| Formula | Symmetry | System | Method | Remark | Result |
|---|---|---|---|---|---|
| IrSi | Pnma | Li impurity, rich limits set by the pure elements or spontaneous vacancies, ignoring other compounds | RPBE on r²SCAN geometries | the same calculation in r2SCAN missed its lab check | equilibrium activation energy of diffusion by Si vacancies, from its most stable site (Ir-rich) 2.52 eV; equilibrium activation energy of diffusion by Si vacancies, from its most stable site (Si-rich) 6.50 eV |
| TiSi | Pnma | Bi impurity, rich limits set by the pure elements or spontaneous vacancies, ignoring other compounds | RPBE on r²SCAN geometries | the same calculation in r2SCAN missed its lab check; this route is in doubt | equilibrium activation energy of diffusion by Si vacancies, from its most stable site (Ti-rich) 3.28 eV; equilibrium activation energy of diffusion by Si vacancies, from its most stable site (Si-rich) 4.76 eV |
| RhSi | Pnma | dissolved Au, rich limits set by the pure elements or spontaneous vacancies, ignoring other compounds | PBEsol on r²SCAN geometries | the same calculation in r2SCAN missed its lab check | equilibrium activation energy of diffusion by Si vacancies, from its most stable site (Rh-rich) 1.85 eV; equilibrium activation energy of diffusion by Si vacancies, from its most stable site (Si-rich) 7.06 eV |
| NiSi2 | Fm-3m | Na impurity, rich limits set by the pure elements or spontaneous vacancies, ignoring other compounds | PBEsol on r²SCAN geometries | the same calculation in r2SCAN missed its lab check | equilibrium activation energy of diffusion by Si vacancies, from its most stable site (Ni-rich) 1.35 eV; equilibrium activation energy of diffusion by Si vacancies, from its most stable site (Si-rich) 2.02 eV |
| NbSi2 | P6222 | Co impurity, rich limits set by the pure elements or spontaneous vacancies, ignoring other compounds | PBEsol on r²SCAN geometries | the same calculation in r2SCAN missed its lab check | equilibrium activation energy of diffusion by Si vacancies, from its most stable site (Nb-rich) 2.37 eV; equilibrium activation energy of diffusion by Si vacancies, from its most stable site (Si-rich) 4.90 eV |
| TaSi2 | P6222 | Bi impurity, rich limits set by the pure elements or spontaneous vacancies, ignoring other compounds | optB86b-vdW on r²SCAN geometries | the same calculation in r2SCAN missed its lab check | equilibrium activation energy of diffusion by Si vacancies, from its most stable site (Ta-rich) 1.77 eV; equilibrium activation energy of diffusion by Si vacancies, from its most stable site (Si-rich) 2.45 eV |